Relaxed structures from a DFT study of the recoil ejection of N from the surface of bare VN(100)

They can include metastable forms, forms that only their symmetry keeps from distorting, and reference structures, such as a clean host or a free molecule. Many lattices were held, and may come from another functional. Learned potentials proposed many of the starting structures, and made any amorphous part.

A slab (32 N and 32 V atoms, net moment 4.1 μB), relaxed in r2SCAN with the first 32 atoms held:
64
Lattice="8.1827 0 0 0 8.1827 0 0 0 20.1" pbc="T T F"
N 0 0 2
V 2.046 0 2
N 4.091 0 2
V 6.137 0 2
V 0 2.046 2
N 2.046 2.046 2
V 4.091 2.046 2
N 6.137 2.046 2
N 0 4.091 2
V 2.046 4.091 2
N 4.091 4.091 2
V 6.137 4.091 2
V 0 6.137 2
N 2.046 6.137 2
V 4.091 6.137 2
N 6.137 6.137 2
V 0 0 4.046
N 2.046 0 4.046
V 4.091 0 4.046
N 6.137 0 4.046
N 0 2.046 4.046
V 2.046 2.046 4.046
N 4.091 2.046 4.046
V 6.137 2.046 4.046
V 0 4.091 4.046
N 2.046 4.091 4.046
V 4.091 4.091 4.046
N 6.137 4.091 4.046
N 0 6.137 4.046
V 2.046 6.137 4.046
N 4.091 6.137 4.046
V 6.137 6.137 4.046
V 6.135 0.022 6.169
N 2.055 2.034 6.223
V 4.112 2.025 6.171
N 6.166 2.067 6.191
N 0.006 4.067 6.185
N 4.101 4.075 6.193
V 0.004 6.121 6.174
N 2.044 6.121 6.185
V 4.078 6.115 6.219
N 6.13 6.153 6.214
N 0.006 8.169 6.206
V 2.057 8.15 6.174
N 4.094 8.161 6.186
V 0.018 2.017 6.339
V 2.071 4.11 6.301
V 6.127 4.109 6.306
V 8.168 0.078 8.132
V 6.187 2.105 8.122
V 4.115 4.097 8.132
V 8.128 4.057 8.126
V 6.129 6.055 8.144
V 1.982 2.067 8.197
V 2.054 6.126 8.167
V 4.08 8.171 8.18
N 6.158 0.011 8.32
N 4.097 2.065 8.321
N 8.146 6.126 8.312
N 2.031 4.103 8.369
N 6.134 4.075 8.434
N 4.117 6.113 8.368
N 2.013 8.179 8.357
N 8.17 2.07 8.457
